{"compound": "MgCdSSe", "space_group": "R3m", "system": "P substituting for S, 1 in 7", "method": "DFT-r2SCAN", "computed largest spacing between adjacent energy levels near the Fermi level [eV]": 1.467, "computed E_gap (HOMO-LUMO) [eV]": 0.460}
{"compound": "Fe₂PtPd", "space_group": "Pmmm", "method": "SevenNet-0 (machine-learned potential)", "volume per atom [Å³/atom]": 13.8}
{"compound": "Hf2ZrC3", "space_group": "P-3m1", "system": "(10-10) surface, 8.5 Å film", "method": "DFT-r2SCAN", "remark": "doubtful: it includes the strain energy of another functional's geometry", "E_surf [J/m2]": 4.23}
{"compound": "KNiS2", "space_group": "C2/c", "system": "(001) surface, 10.2 Å film", "method": "DFT-r2SCAN", "work function Φ [eV]": 4.99}
{"compound": "ordered Ta₃Sn₀.₅Ge₀.₅", "space_group": "Pm-3", "system": "neutral V_Ge, 32-atom supercell, elemental reference states", "method": "DFT-PBEsol", "formation energy [eV]": 4.91}
{"compound": "GeSi₂N₄", "space_group": "P2₁/m", "system": "neutral Siᵢ, 28 atoms/cell", "method": "HSE06@PBE", "remark": "doubtful", "computed largest spacing between adjacent energy levels near the Fermi level [eV]": 1.984}
{"compound": "NbTiS₄", "space_group": "Pmn2₁", "method": "DFT-PBEsol", "mean density of states in a window of roughly ±0.4 eV centred on EF [states/eV per atom]": 0.445}
{"compound": "HfO₂", "space_group": "P4₂/nmc", "system": "(100) facet, slab thickness = 8.9 Å", "method": "DFT-PBE", "CBM depth below vacuum [eV]": 1.79, "expt.": "HfO2 (phase not stated): electron affinity 2.5 eV"}
{"compound": "InSb₃Se₄S₂", "system": "sheet", "method": "SCAN", "remark": "doubtful", "CBM depth below vacuum [eV]": 4.55}
{"compound": "MnO₂", "space_group": "P4₂nm", "system": "Nb_Mn, substituted fraction x = 1/12", "method": "DFT-PBE", "length of lattice vector a [Å]": 4.485, "length of lattice vector c [Å]": 2.887, "average of the 6 shortest interatomic distances from the doping site [Å]": 1.971, "atomic volume change ΔΩ/Ω0 [%]": 2.728}
{"compound": "rock-salt KCl", "space_group": "Fm-3m", "system": "(001) facet, slab thickness = 12.5 Å", "method": "PBE0@PBE", "computed minimum direct energy gap [eV]": 7.029, "expt.": "bulk KCl (NaCl structure, Fm-3m): band gap 8.5 eV (approximate value)"}
{"compound": "face-centered cubic Pt", "system": "Au_Pt, substituted fraction x = 1/27", "method": "DFT-PBE", "remark": "doubtful", "mean density of states in a window of roughly ±0.4 eV centred on EF [states/eV per atom]": 1.443}
{"compound": "AuCu3-type YSn₃", "space_group": "Pm-3m", "system": "(111) facet, slab thickness = 10.7 Å", "method": "PW91", "remark": "doubtful", "mean density of states in a window of roughly ±0.2 eV centred on EF [states/eV per atom]": 0.461}
{"compound": "BiSb₃Se₃Te₃", "space_group": "Cm", "system": "(010) facet, slab thickness = 8.3 Å", "method": "HSEsol", "valence band maximum below the vacuum level [eV]": 5.40}
{"compound": "V₃Ga", "space_group": "Cmmm", "system": "(010) facet, slab thickness = 6.2 Å", "method": "DFT-PBE", "E_surf [J/m2]": 1.82}
{"compound": "AlB₂P₃", "space_group": "Cmc2₁", "system": "(110) facet, slab thickness = 15.5 Å", "method": "DFT (LDA)", "valence band maximum below the vacuum level [eV]": 5.21}
{"compound": "Mo₂Ga₅", "space_group": "P4/mbm", "system": "(100) facet, slab thickness = 4.6 Å", "method": "DFT-PBEsol", "work function Φ [eV]": 4.35}
{"compound": "rock-salt AgCl", "space_group": "Fm-3m", "system": "neutral Li interstitial, 32-atom cell, Ag-rich", "method": "PET-OMat-S (machine-learned potential)", "formation energy [eV]": -1.07}
{"compound": "GeSi9", "space_group": "Cm", "method": "DFT-PBEsol", "G_Hill [GPa]": 60.64, "Young's modulus (Voigt–Reuss–Hill average) [GPa]": 148.9, "Poisson's ratio (Hill)": 0.228, "theoretical Vickers hardness (Hv, empirical model) [GPa]": 9.156}
{"compound": "SnSi3O8", "space_group": "P2", "method": "SevenNet-0+D3(BJ) (machine-learned potential)", "enthalpy of formation [eV per atom]": -2.40}
{"compound": "TiSnS₂Se₂", "space_group": "P2/m", "system": "sheet, number of layers: 1", "method": "LDA (VWN)", "remark": "doubtful: it includes the strain energy of another functional's geometry", "cleavage energy Ecl [J/m2]": 0.24}
{"compound": "NbWS₂Se₂", "space_group": "Cm", "method": "PBE+D3(BJ)", "average distance between W and its 6 nearest neighbours [Å]": 2.490, "average distance between Nb and its 6 nearest neighbours [Å]": 2.508}
{"compound": "ordered CdSe₀.₅Te₀.₅", "space_group": "R3m", "system": "neutral Se_Te, 28 atoms/cell", "method": "DFT-PBE", "computed largest spacing between adjacent energy levels near the Fermi level [eV]": 0.291, "computed E_gap (HOMO-LUMO) [eV]": 0.291}
{"compound": "InGaAlAs3", "space_group": "Imm2", "system": "(010) surface, 4.2 Å film", "method": "DFT-PBEsol", "valence band maximum below the vacuum level [eV]": 5.27}
{"compound": "ordered NbMoSe₂.₅Te₁.₅", "space_group": "Pm", "system": "neutral V_Se (site 5 of 5), 24 atoms/cell", "method": "PBE+D3(BJ)", "remark": "doubtful: the average over energy may be far from the value at the Fermi level itself, and can even change the other way", "mean density of states in a window of roughly ±0.4 eV centred on EF [states/eV per atom]": 0.331}
{"compound": "MoSTe", "space_group": "Cm", "system": "sheet, number of layers: 3", "method": "rVV10", "mh* (harmonic average over directions) [m_e]": 2.064}
{"compound": "Sc₂GaN₃", "space_group": "Immm", "system": "(010) facet, slab thickness = 4.5 Å", "method": "revPBE", "valence band maximum below the vacuum level [eV]": 3.86}
{"compound": "InAl₂P₂As", "space_group": "P3m1", "system": "(11-20) facet, slab thickness = 8.0 Å", "method": "DFT-PBE", "valence band maximum below the vacuum level [eV]": 5.38}
{"compound": "PtSnS", "space_group": "P2₁3", "system": "Te_S, substituted fraction x = 1/8", "method": "DFT-PBE", "remark": "doubtful: it includes the strain energy of another functional's geometry", "substitution energy [eV]": 0.67}
{"compound": "AlH₃", "space_group": "Fd-3m", "system": "neutral V_H, supercell of 64 atoms, under aluminum-rich conditions", "method": "DFT-PBE", "formation energy [eV]": 1.26}
{"compound": "TiVC2", "space_group": "P4/mmm", "method": "DFT-PBEsol", "volume per atom [Å³/atom]": 9.3}
{"compound": "ordered Al₀.₁₂₅In₀.₃₇₅Ga₀.₅As", "space_group": "R3m", "method": "DFT-PBEsol", "volumetric mass density [g cm⁻³]": 5.237, "average distance from each atom to its closest neighbor [Å]": 2.485, "length of lattice vector a [Å]": 8.236, "length of lattice vector c [Å]": 20.23, "average distance between In and its 4 nearest neighbours [Å]": 2.594, "average distance between Al and its 4 nearest neighbours [Å]": 2.474}